Simulation summary

* gaseous RhF3, name: rhodium trifluoride: r²SCAN-D4//ωB97X-D3(BJ) (remark: not checked against measurements; a ground state's spin is unsure) adiabatic ionization energy 11.28 eV, adiabatic electron affinity 3.14 eV, anion vertical detachment energy 3.46 eV
* gaseous GaEt3, name: triethylgallium (TEGa): B2GP-PLYP-D3(BJ)//ωB97X-D3(BJ) (remark: not checked against measurements) adiabatic ionization energy 7.90 eV
* gaseous RhO3, name: rhodium trioxide: ωB97M-V//ωB97X-D3(BJ) (remark: not checked against measurements; spin-contaminated; a ground state's spin is unsure) adiabatic ionization energy 11.35 eV
* gaseous BMeF, name: fluoro(methyl)boron: CCSD(T)//ωB97X-D3(BJ) adiabatic ionization energy 6.92 eV
* gaseous GeClI3, name: chlorotriiodogermane: B2GP-PLYP-D3(BJ)//ωB97X-D3(BJ) (remark: not checked against measurements) adiabatic ionization energy 9.25 eV, adiabatic electron affinity 2.49 eV
* gaseous Ta(NEt)F2, name: (ethylimido)difluorotantalum: ωB97M-V//ωB97X-D3(BJ) (remark: not checked against measurements) adiabatic ionization energy 7.97 eV
* gaseous ZnCl2(PH3), name: dichloro(phosphine)zinc: PBE0-D3(BJ)//ωB97X-D3(BJ) (remark: not checked against measurements; DFT may falsely share the charge between the ion's pieces) adiabatic ionization energy (the cation is in loosely held pieces) 9.43 eV
* gaseous CHI3, name: triiodomethane: PBE0-D3(BJ)//ωB97X-D3(BJ) (remark: not checked against measurements) adiabatic ionization energy (the cation is rearranged) 8.90 eV, vertical electron affinity 1.07 eV, adiabatic electron affinity 1.64 eV, anion vertical detachment energy 2.52 eV
* gaseous Rh(CO)(NO), name: carbonyl(nitrosyl)rhodium: PBE0-D3(BJ)//ωB97X-D3(BJ) (remark: not checked against measurements; the double hybrid and the other functionals disagree) adiabatic ionization energy 8.33 eV, adiabatic electron affinity 1.23 eV
* gaseous AlF2(NH2), name: amidodifluoroaluminium: CCSD(T)//ωB97X-D3(BJ) (remark: not checked against measurements) adiabatic ionization energy 10.21 eV, adiabatic electron affinity 0.29 eV, anion vertical detachment energy 1.26 eV
* gaseous CuBr, name: copper monobromide: r²SCAN-D4//ωB97X-D3(BJ) (remark: not checked against measurements; includes a large, rough spin-orbit shift) adiabatic ionization energy 9.39 eV
* gaseous GeF3Br, name: bromotrifluorogermane: CCSD(T)//ωB97X-D3(BJ) (remark: not checked against measurements) adiabatic ionization energy 11.77 eV, vertical electron affinity 0.37 eV, adiabatic electron affinity 1.69 eV, anion vertical detachment energy 3.59 eV
* gaseous Ph, name: phenyl radical: PBE0-D3(BJ)//ωB97X-D3(BJ) adiabatic ionization energy 8.25 eV
* gaseous ZnFI, name: fluoroiodozinc: ωB97M-V//ωB97X-D3(BJ) (remark: not checked against measurements) adiabatic ionization energy 10.09 eV, adiabatic electron affinity 1.15 eV
* gaseous AsF2Br, name: bromodifluoroarsine: CCSD(T)//ωB97X-D3(BJ) (remark: not checked against measurements) adiabatic ionization energy 11.04 eV, adiabatic electron affinity 1.36 eV, anion vertical detachment energy 3.59 eV
* gaseous CH3SiH2CH2SiH2: ωB97M-V//ωB97X-D3(BJ) (remark: not checked against measurements) adiabatic ionization energy (the cation is rearranged) 6.17 eV
* gaseous ZrClBr2, name: dibromochlorozirconium: ωB97M-V//ωB97X-D3(BJ) (remark: not checked against measurements) adiabatic ionization energy 7.79 eV, vertical electron affinity 1.37 eV
* gaseous GaH2(NEt2), name: (diethylamido)dihydridogallium: ωB97M-V//ωB97X-D3(BJ) (remark: not checked against measurements) adiabatic ionization energy 7.70 eV
* gaseous Mo(OMe)3, name: trimethoxomolybdenum: ωB97M-V//ωB97X-D3(BJ) (remark: not checked against measurements; a ground state's spin is unsure) adiabatic ionization energy 6.42 eV
* gaseous Rh(OAc)2, name: bis(acetato)rhodium: PBE0-D3(BJ)//ωB97X-D3(BJ) (remark: not checked against measurements; a ground state's spin is unsure) adiabatic ionization energy 8.53 eV
* gaseous InCl3(AsH3), name: (arsine)trichloroindium: CCSD(T)//ωB97X-D3(BJ) (remark: not checked against measurements; DFT may falsely share the charge between the ion's pieces) adiabatic ionization energy (the cation is in loosely held pieces) 9.61 eV
* gaseous SiHF2, name: difluorosilyl radical: r²SCAN-D4//ωB97X-D3(BJ) adiabatic ionization energy 8.54 eV
* gaseous BMeI, name: iodo(methyl)boron: r²SCAN-D4//ωB97X-D3(BJ) adiabatic ionization energy 6.62 eV
* gaseous OF2, name: oxygen difluoride: B2GP-PLYP-D3(BJ)//ωB97X-D3(BJ) adiabatic ionization energy 13.10 eV